Simulation summary

## scandium vanadium carbide ScVC2 (P-6m2)
r2SCAN meta-GGA results
net magnetization: 0.00 μ_B/atom

## AlMo(BO3)2 (R-3)
HSE06 hybrid DFT results
net magnetization: 0.00 μ_B/atom

## HfTa4Ru (P4mm)
r2SCAN meta-GGA results
net magnetization: 0.00 μ_B/atom

## sodium thallium indium sulfide NaTl6In7S14 (R-3)
r2SCAN meta-GGA results
net magnetization: 0.00 μ_B/atom

## Nb-Pt-Ga compound NbPtGa (F-43m)
r2SCAN meta-GGA results
net magnetization: 0.00 μ_B/atom

## SrCl2F4 (Fddd)
PBE0 results
net magnetization: 0.00 μ_B/atom

## AlSbSe3 (Cmc21)
rev-vdW-DF2 results
net magnetization: 0.00 μ_B/atom

## magnesium indium hydride Mg2InH (P4/nmm)
r2SCAN meta-GGA results
net magnetization: 0.00 μ_B/atom

## CuInAs2Se6 (P31c)
r2SCAN meta-GGA results
net magnetization: 0.00 μ_B/atom

## Ca3GaN (Pm-3m)
r2SCAN meta-GGA results
net magnetization: 0.00 μ_B/atom

## KGeSb (R3m)
r²SCAN+rVV10 results
net magnetization: 0.00 μ_B/atom

## CdZnSi2P4 (I-4)
r²SCAN+rVV10 results
net magnetization: 0.00 μ_B/atom